First-principles data

According to r2SCAN meta-GGA, an O atom (neighbours Zn at 1.90 Å (which has 4 O), In at 2.05 Å (5 O), In at 2.14 Å (6 O); 2.43 Å from the defect) at an O vacancy holding two H (charge +1; as two H on metals; the missing O was bonded to 2 In and 1 Ga; nearest metals Ga at 1.7 Å, In at 2.1 Å, Zn at 3.1 Å, In at 3.3 Å and Zn at 3.3 Å) in amorphous In-Ga-Zn-O (In:Ga:Zn = 5:1:6) (remark: a learned potential made the glass; the structure isn't a minimum in HSE06; this form is never the stable one in HSE06) has a ¹⁷O isotropic hyperfine coupling constant of -40.1 MHz, a ¹⁷O hyperfine coupling A_xx (smallest-magnitude principal value) of -15.7 MHz, a ¹⁷O hyperfine principal value (intermediate in magnitude) of -15.8 MHz and a principal ¹⁷O HFCC (largest in magnitude) of -88.8 MHz.

At the HSE06 hybrid DFT level, an O monovacancy next to an Al atom occupying a Si lattice site in sinoite (Si2N2O) (charge 0, spin 1/2, about C1 symmetry, nucleus: N with 3 Si at 1.71 to 1.74 Å, 1.71 Å from the atom with the most spin, the 2nd highest in isotropic coupling's size of 3 such) (remark: this charge is never the stable one) shows an a_iso(¹⁴N) of 18.4 MHz, a nitrogen-14 anisotropic hyperfine parameter (A∥ − a)/2 of 3.90 MHz, a C_Q(¹⁴N) of -2.00 MHz, an electric field gradient asymmetry parameter of 0.32, a site spin magnetisation (Voronoi-cell integration) of 0.074 electrons and a s-projected spin magnetization within the atom's PAW sphere of 0.007 electrons.